Computed values

1. 3C-SiC, Ti interstitial, charge +4, defect conc. 1E20 cm-3, w/o free-carrier scattering: PBEsol (partly with r2SCAN force constants) + T-matrix and Boltzmann transport (remark: the same calculation in r2SCAN missed its lab check on dopants that give free carriers; the defect's scattering is probably a little low; may not be converged in the phonon mesh; from a small supercell, whose images affect the defect strongly) lattice thermal conductivity at 300 K with a boundary scattering length of 20 nm 24.6 W/m-K, lattice thermal conductivity at 300 K with a boundary scattering length of 100 nm 49.8 W/m-K, lattice thermal conductivity at 300 K with a boundary scattering length of 1000 nm 94.2 W/m-K
2. second intermediate in the aqueous cleavage of the Si-N bond of Si(OSiH3)3-NHSiH3 (a cluster model of silicon oxynitride) by water (helped by H3PO4), 3 further explicit waters, etchant at 1 mol/L, associative path; at this point: adduct: ωB97M-V/SMD//B3LYP-D4 Wiberg bond order between the central Si and the leaving N 0.39, IAO charge on the central Si atom 1.85 e, charge of the departing N atom in the intrinsic atomic orbital basis -0.93 e
3. gaseous TeMe2, name: dimethyltellurium: r2SCAN-D4//ωB97X-D3(BJ) (remark: not checked against measurements) ionization energy without geometry relaxation 7.71 eV, adiabatic ionisation potential (AIP) 7.68 eV
4. α-cristobalite SiO2(101) with 4.9 single silanols per nm², N atom (in C4H14N3Zr; bonded to 2 H and Zr; accepting an H bond from O) of the adsorbed product of the step O-Zr(NMe2)3* + NH3 → O-Zr(NH2)(NMe2)2* + HNMe2 (earlier: Zr(NMe2)4 binds at O-H and loses NMe2 as HNMe2), coverage 0.61 per nm²: r2SCAN ΔSCF on r2SCAN+rVV10 geometries (remark: its lab check passed, but had no case like this; the product may have lower forms) N 1s core ionization energy (relative to the vacuum level of the surface with no adsorbate, calibrated using one experimental peak) 403.32 eV
5. initially bare Ir(111), after adsorbing 23.6 F per nm², reaction F(g) → F(surface), 0.76 nm² cell: rev-vdW-DF2//r2SCAN+rVV10 (remark: r2SCAN+rVV10 missed its lab check; a rebuilt layer, which a real surface needn't reach) integral reaction energy at this coverage, averaged from zero coverage -3.27 eV
6. gas-phase reaction MoH2Cp2 + SiH3OSiOSiH3 → MoH(SiH(OSiH3)2)Cp2, second reactant: a molecular model of a twofold Si, which is a silylene; surface modeled: silica: transition-state theory with Eckart tunneling on ωB97M-V//ωB97X-D3(BJ) (remark: not checked against measurements) log10 k at 100 °C (high-pressure limit, k in cm³ molecule⁻¹ s⁻¹) -17.5, log10 k at 200 °C (high-pressure limit, k in cm³ molecule⁻¹ s⁻¹) -17.2, log10 k at 300 °C (high-pressure limit, k in cm³ molecule⁻¹ s⁻¹) -16.9, log10 k at 400 °C (high-pressure limit, k in cm³ molecule⁻¹ s⁻¹) -16.7
7. rutile SnO2 (P42/mnm), substitutional Sc on the Sn site: r²SCAN net atomic charge of Sc from Bader analysis, defect charge state -1 2.16 e
8. Ruddlesden-Popper Sr3Ti2O7, (001) film at +3% biaxial strain, space group Cmc21, the ideal Ruddlesden-Popper cell's axes a ≤ b: LDA (remark: the same calculation in r2SCAN+rVV10 missed its lab check; the cell is polar, so this may be a frozen ferroelectric's response; r2SCAN+rVV10 missed a lab check of how strain shifts anatase's soft mode) a-axis soft-mode frequency 139 cm-1, polar soft-mode frequency ωSM along b 139 cm-1, c-axis soft-mode frequency 199 cm-1, soft-mode fraction of the ionic dielectric constant along a 0.22, soft-mode fraction of the ionic dielectric constant along b 0.22, c-axis soft-mode contribution normalized to the c-axis ionic dielectric constant 0.25
9. gaseous AlF2Cl, name: chlorodifluoroaluminium: ωB97M-V//ωB97X-D3(BJ) Al 3s weight in the excess-electron MO of the relaxed anion 43 %, Al 3p weight in the excess-electron MO of the relaxed anion 27 %, Cl 3p weight in the excess-electron MO of the relaxed anion 9 %, F 2p weight in the excess-electron MO of the relaxed anion 8 %, fraction of the relaxed anion's excess-electron orbital outside the occupied free-atom shells 12 %, r_rms of the extra electron's orbital in the relaxed anion 1.9 Å
10. solid Zn(C9H16NO2)2 (C9H16NO2 has SMILES COCCCN=C(C)C=C(C)[O-]), molecular crystal, space group P2/c, 2 formula units per primitive cell: rev-vdW-DF2 Zn-O bond length (avg.) 1.975 Å, Zn-N bond length (avg.) 1.996 Å, min. intermol. O-H dist. 2.43 Å, min. intermol. C-H dist. 2.70 Å, intermolecular d_min(H···H) 2.30 Å, min. intermol. Zn-C dist. 4.13 Å
11. LaNiSi2 (Cmcm), relaxed using the r2SCAN functional, c the shortest axis and b the longest: r2SCAN+SOC + Boltzmann transport with a constant mean free path (remark: the same calculation in r2SCAN missed its lab check; so anisotropic that a polycrystal's value can lie far from the mean) 295 K Hall concentration (unsigned, from the mean Hall coefficient) 3.27 ×10²² cm⁻³, Hall-effect mobility at 295 K per nm of carrier mean free path 1.24 cm²/(V s)
12. amorphous SiO2 containing one OH for every six silicon atoms (simulated as Si36O75H6), one triplet O2 molecule, saddle point at a single cell's diffusion bottleneck, whose center is 0.63 Å from the closest atom of the guest-free glass, closest contact d(O–H) = 1.97 Å: r2SCAN+rVV10 (remark: the glass is a bond-switching model; the search can miss sites where the gas takes an electron or reacts) Bader charge q_mol of the molecule -0.02 e, proportion of the isolated molecule's spin that remains localised on it 0.99, intramolecular bond length 1.224 Å, maximum atomic displacement of the glass 2.04 Å, energy cost of deforming the glass 0.77 eV
13. single gas-phase pair of neutral C and Si atoms, lowest-energy state found, with respect to the isolated atoms: scalar-relativistic Hartree-Fock (remark: not checked against measurements) pair potential V(r) at r = 0.07 Å 10895.4 eV, pair potential V(r) at r = 0.1 Å 6470.8 eV, pair potential V(r) at r = 0.125 Å 4548.0 eV, pair potential V(r) at r = 0.15 Å 3364.4 eV, pair potential V(r) at r = 0.2 Å 2046.0 eV, pair potential V(r) at r = 0.25 Å 1351.1 eV
14. amorphous Si42C10O64 cell representing H-free SiOC with 9 at.% C, reaction Si-C + NH3 → Si-NH2 + H-C of one molecule with one Si-C bond, lowest identified by screening such bonds: r2SCAN on r2SCAN+rVV10 geometries (remark: barely checked against measurements; the glass is a bond-switching model; probably about 0.2 eV too low, to judge by coupled cluster on molecules) transition-state energy relative to the gas-phase molecule and pristine glass 0.45 eV
15. the gas-phase reaction Si(NEtMe)4 + HF → SiF(NEtMe)3 + HNEtMe: ωB97M(2)//PBE0-D3(BJ) (remark: not checked against measurements; the barrier from the reactants' complex may be much higher) ΔH‡ (298 K), one step, relative to separated reactants 32.7 kJ/mol
16. Al(C2H5)3Cl adspecies on the Al termination of RuAl(100): rev-vdW-DF2 (remark: this method missed its lab check; a pose with a barely broken bond is lower; some starts fell apart, so it may be short-lived) formation energy w.r.t. Al(s) + CH4(g) + HCl(g) + H2(g) 1.12 eV